| formula | space group | system | theory | remark | result |
|---|---|---|---|---|---|
| substrate-free ZrO2 film 8 cation layers thick, cut parallel to the (100) plane of the tetragonal P42/nmc crystal | - | hkl for a 3.6 × 3.6 × 5.2 Å cell, 1 O_ads (peroxo) per 37 Å² cell per side | one-shot HSE06 on r2SCAN+rVV10 orbitals and geometries | not checked against measurements; it may have no barrier to the lower form; only metastable | γ_surf (mean of both faces, relative to the crystal and free O2 at 0 K) 1.60 J/m²; relative energy (references: bulk monoclinic P21/c and free O2, 0 K) 564.2 meV per cation |
| clean C54-TiSi2(001) | - | MoO2Cl2 adsorbed on a full inhibitor layer of 3-hexyne (bound by hexyne → C6H9* + H*; 2.6 per nm²), at a gas pressure of 10 Pa, in a 1.57 nm² simulation cell | transition-state theory on optB88-vdW//r2SCAN+rVV10 | not checked against measurements; the slab has a lower form; with estimated vibrations | log10(θ) at adsorption-desorption equilibrium for the intact molecule, 400 °C, reactions ignored 0.0 |
| gas-phase dissociative electron attachment e⁻ + n-C4F9 → n-C3F7 + CF2⁻ | - | parent molecule: nonafluorobutyl radical | r2SCAN-D4//ωB97X-D3(BJ) | not checked against measurements | thermodynamic threshold energy at 0 K 1.93 eV |
| bare (110) face of tungsten | - | reaction HfCp(NMe2)3 → C11H22HfN3* + H* (by C-H scission; HfCp(NMe2)3 = (cyclopentadienyl)tris(dimethylamido)hafnium) at a full inhibitor layer of N,N-dimethylaniline (bound by PhNMe2 → C8H10N* + ½ H2; 2.0 per nm²), 1.48 nm² periodic slab model | r2SCAN+rVV10 | not checked against measurements | ETS relative to the separated reactants 0.80 eV; activation barrier from the adsorbed state 1.73 eV; ETS(inhibited) − ETS(uninhibited), each at its best site 4.01 eV |
| gaseous SbMe2(NCO) | - | name: (isocyanato)dimethylantimony | ωB97M-V//ωB97X-D3(BJ) | - | Sb 5p character of the excess-electron orbital in the relaxed anion 78 %; N 2p character of the excess-electron orbital in the relaxed anion 7 %; excess-electron orbital RMS radius (optimised anion) 2.2 Å |
| scandium trialuminide | #221 | freestanding 0.43 nm (110) film, 3 atomic planes thick, aluminum outermost on each side | RPBE on rescaled r2SCAN geometries | functionals differ widely on its moments | maximum magnetic moment per atomic site 0.08 Bohr magnetons; minimum atomic magnetic moment m_min (negative when opposite to the largest moment) 0.00 Bohr magnetons; Σμ_i over all atoms in the 6-atom cell 0.08 Bohr magnetons |
| Co monomer on Cu(100) | - | - | transition-state theory on PBEsol with r2SCAN+rVV10's prefactor | the same calculation in r2SCAN+rVV10 missed its lab check on barriers | per-path rate constant for hopping in the lowest-barrier direction at 25 °C 0.58 s⁻¹; per-path rate constant for hopping in the lowest-barrier direction at 100 °C 220 s⁻¹; per-path rate constant for hopping in the lowest-barrier direction at 250 °C 190000 s⁻¹; per-path rate constant for hopping in the lowest-barrier direction at 400 °C 7.9e+06 s⁻¹ |
| Pca2₁ ZrO2 with Zn on 3.12% and W on 3.12% of the cation sites | - | unstressed, one Zr30ZnWO64 special quasi-random structure, single-domain, long axis labelled 1, positive 3 along the polarization relative to the fluorite parent phase | DFT-PBEsol | not checked against measurements | elastic stiffness constant C44 77 GPa; elastic stiffness constant C55 78 GPa; elastic stiffness constant C66 106 GPa |
| the gas-phase dissociation InMe(NH3)⁺ → In(NH3) + CH3⁺ | - | - | ωB97M-V//ωB97X-D3(BJ) | not checked against measurements | reaction energy for dissociation at 0 K 5.45 eV |
| gas-phase reaction [BeF2]2 → 2 BeF2 | - | - | a collision-limit estimate on ωB97M-V//PBE0-D3(BJ) | not checked against measurements | log10(k∞,max/s⁻¹) at 200 °C 0.7; log10(k∞,max/s⁻¹) at 300 °C 3.6; log10(k∞,max/s⁻¹) at 400 °C 5.5 |
| monoclinic HfO2 | P21/c | interstitial Ar | hybrid DFT (HSE06) | the carriers may be the host's own; a lower state may be missing; the host's gap may be too narrow; this method missed its lab check | ε(+2/0) − Ev 1.63 eV; Ec − ε(+2/0) 4.06 eV; ε(0/−1) − Ev 5.45 eV; Ec − ε(0/−1) 0.23 eV |
| Mo(CH2CHCH2)Cp(CO)2 adsorbed on Mo(110) | - | - | rev-vdW-DF2 | - | nearest-neighbor distance from adsorbate Mo to surface Mo 2.65 Å; shortest interfacial C–Mo bond, adsorbate C to surface Mo 2.08 Å; shortest interfacial H–Mo bond, adsorbate H to surface Mo 2.08 Å; shortest interfacial O–Mo bond, adsorbate O to surface Mo 2.06 Å; internal C-H bond length of the adsorbate 1.15 Å; longest Mo–C bond in the adsorbed species 2.60 Å |
| Ru(0001) surface with a 1/4 ML p(2×2) oxygen adlayer in hcp hollow sites | - | Mo atom (in Cl3MoO; bonded to O and 3 Cl, and to O and Ru of the surface) of reacted MoOCl4 (split into Cl3MoO (on O and Ru) and Cl (on Ru)), coverage = 0.99/nm2 | PBEsol ΔSCF on r2SCAN+rVV10 geometries | not checked against measurements; other products may be lower; less sure for a transition metal in a compound | Mo 3d5/2 core-level shift relative to Mo bonded to O and 4 Cl in gas-phase MoOCl4, with the work function of the adsorbate-free surface added -5.03 eV |
| the gas-phase dissociative ionization e⁻ + CoCl2(NCMe) → CoCl(NCMe) + Cl⁺ + 2 e⁻ | - | NCMe: acetonitrile | r2SCAN-D4//ωB97X-D3(BJ) | not checked against measurements | thermodynamic threshold energy at 0 K 16.46 eV |
| wurtzite AlN with La on 16.7% of the cation sites | - | stress-free, one quasi-random Al40La8N48 cell | r2SCAN+rVV10 | - | static dielectric constant in the c-plane, strain-clamped 11.21; clamped static relative permittivity along the c axis 13.11 |
| aniline adsorbed on Ge(100)-(2×1), with one H on each dimer atom | - | adsorbed without dissociation, 0.78/nm² | HSE06-D3//r2SCAN+rVV10 | not checked against measurements | energy of adsorption, negative when adsorption is favorable -0.50 eV |
| cyclo[CH(SiCl3)CHCHCHCH]* → cyclo[CH(SiCl2)CHCHCHCH]* + Cl* on Co/Si-terminated CoSi2(110) | - | - | RPBE//rev-vdW-DF2 | - | energy barrier for the surface reaction from the adsorbed initial state 1.13 eV; Ea,app (from the gas-phase reactant) 1.14 eV |
| Si0.5Ge0.5(100)-(2×1), with one H on each dimer atom | - | band of the bend of SiH bonded to Ge and two Si (mixed with the bend of SiH bonded to two Ge and Si; 2 modes per cell), 1.2 nm² cell | DFT-PBEsol | one random arrangement of the alloy | intensity-weighted ⟨ν̃_harm⟩ 586 cm⁻¹ |
| β-Si3N4(0001) with surface group densities of 6.0 nm⁻² (OH) and 6.0 nm⁻² (NH) | - | reaction O-H* + Ru(acac)3 → O-Ru(acac)2* + Hacac (Ru(acac)3 = tris(acetylacetonato)ruthenium), at a gas pressure of 10 Pa, in a 1.50 nm² simulation cell | transition-state theory on optB88-vdW//r2SCAN+rVV10 | not checked against measurements; a lower, reacted state exists; the slab has a lower form | Arrhenius activation energy of the gaseous product's desorption step, 250 °C 1.37 eV; log10 k_des (k_des in s⁻¹) for the gaseous product at 250 °C 6.0 |
| fcc Ir(111) / D022 Al3Ti(112) junction | - | bottom-up sequence, lattice matching 13:3 (surface cells), largest strain 2.3%, in-plane rotation of close-packed rows 21° per successive crystal | RPBE | the same calculation in r2SCAN missed its lab check; an idealized interface | adhesion work of Al3Ti atop Ir 3.70 J/m² |
| c-silicon | - | Pt–As defect pair (Pt_Si–As_Si), charge -1, spin 1, about C3v symmetry, nucleus: Si with 4 Si at 2.35 to 2.36 Å, 5.99 Å from the atom with the most spin, mean of 3 alike | r2SCAN on HSE06 geometries | the ground state is unsure; sensitive to the k-mesh; rough, as it's sensitive to the k-mesh; the isotropic part lacks core polarization | isotropic hyperfine constant a(²⁹Si) -6.40 MHz; b(²⁹Si) (A∥ = a + 2b) -0.94 MHz |
| a-GaZnO (Ga:Zn = 2:1) | - | O atom (bonded to 2 Ga and 1 Zn at 1.81 to 2.03 Å), quenched structure 1, no defects | HSE06 on r2SCAN geometries | such values missed their lab check; a learned potential made the glass | ¹⁷O quadrupolar coupling constant C_Q 4.25 MHz |
| alpha-Al2O3 | R-3c | Cl on O's site next to a vacancy of Al, charge +1, spin 1/2, about C1 symmetry, nucleus: O with 3 Al at 1.78 to 1.87 Å, 4.3 Å from the atom with the most spin | r2SCAN on HSE06 geometries | the ground state is unsure | ¹⁷O quadrupole coupling constant 3.14 MHz; N↑ − N↓ in the atom's Voronoi cell 0.051 electrons |
| gas-phase reaction WOBr → WO + Br | - | - | PBE0-D3(BJ) | not checked against measurements; spin-orbit coupling is treated only roughly; a ground state's spin is unsure | reaction enthalpy at 298 K 399.3 kJ mol⁻¹; reaction entropy change, ΔSr, at 298 K and 1 bar 90 J/(mol K) |
| complex formed between Mo(CO)5 and Si(OH)(NH2)3 prior to their gas-phase reaction to MoH(OSi(NH2)3)(CO)5 | - | singlet; second reactant: a molecular model of a silanol on nitride; surface modeled: silicon nitride | PW6B95-D3(BJ)//ωB97X-D3(BJ) | not checked against measurements | H_rel (298 K, separated reactants as zero) -123.4 kJ mol⁻¹ |
| product complex of the gas-phase oxygen transfer Rh(acac) + N2O → RhO(acac) + N2 | - | triplet; acac: acetylacetonate | PBE0-D3(BJ)//ωB97X-D3(BJ) | not checked against measurements; a ground state's spin is unsure | H_rel (298 K, separated reactants as zero) -261.9 kJ mol⁻¹ |
| gas-phase dissociation Ga(acac)3 → Ga(acac)2 + acac | - | acac: acetylacetonato | B2GP-PLYP-D3(BJ)//ωB97X-D3(BJ) | not checked against measurements | BDE(0 K) 4.44 eV |
| zircon-type hafnium silicate | - | B-for-Si substitution, most favourable atomic arrangement for each defect charge | hybrid DFT (HSE06) | the supercell may bias an open shell's anisotropy; not checked against measurements | lowest eigenvalue of the elastic dipole tensor in charge state 0 (positive for lattice expansion) -14.0 eV; second-largest principal component of the elastic dipole tensor for charge state 0 (positive if the defect expands the lattice) -9.7 eV; largest principal value of the elastic dipole tensor in charge state 0 (positive for lattice expansion) -3.3 eV |
| MoSi2(10-11) surface reaction SiIN(CH3)2* → SiN(CH3)2* + I* (hexagonal crystal structure, Si-terminated slab) | - | - | optB88-vdW//rev-vdW-DF2 | the same calculation in rev-vdW-DF2 missed its lab check; the saddle has no imaginary mode on a rigid slab | energy barrier for the surface reaction from the adsorbed initial state 0.43 eV |
| amorphous SiO2 surface with an OH density of 4.1 nm⁻² | - | reaction O-[C4H12NSi]* + CoCp2 → O-Co(C5H5)* + [C4H12NSi]C5H5 (CoCp2 = bis(cyclopentadienyl)cobalt) at a full inhibitor layer of bis(dimethylamino)dimethylsilane (bound by SiMe2(NMe2)2 + H* → SiC4H12N* + C2H7N; 2.1 per nm²), less one molecule per cell,, at a gas pressure of 10 Pa, in a 1.45 nm² simulation cell | transition-state theory on rev-vdW-DF2//r2SCAN+rVV10 | not checked against measurements; from a constrained structure, not a true saddle; one patch of a glass that a learned potential made; the final products' energy is unknown; the reference layer relaxed to a lower form; the slab has a lower form; with estimated vibrations | log10 of the net rate per site in s⁻¹ at 150 °C, ignoring competing reactions -33.3; log10 of the net rate per site in s⁻¹ at 250 °C, ignoring competing reactions -27.1; log10 of the net rate per site in s⁻¹ at 350 °C, ignoring competing reactions -22.9 |
| gaseous HONO | - | name: nitrous acid | ωB97M-V//ωB97X-D3(BJ) | not checked against measurements | negative-ion vertical detachment energy 0.96 eV |
| a-InGaZnO (In:Ga:Zn = 4:2:3) | - | O atom (bonded to 2 In and 2 Ga; to 1 In and 2 Ga without the defect; 3.23 Å from the defect) at an O vacancy holding one H (charge -1; as H on metal; the missing O was bonded to 2 In and 1 Zn; nearest metals In at 1.7 Å, In at 2.1 Å, Zn at 2.1 Å, In at 3.4 Å and In at 3.5 Å) | HSE06 on r2SCAN geometries | such values missed their lab check; a learned potential made the glass; metals trap two of the electrons, and in HSE06 such forms are almost never as stable as charge +1; the sign means little, as η is near 1 | ¹⁷O quadrupolar coupling constant C_Q 2.96 MHz |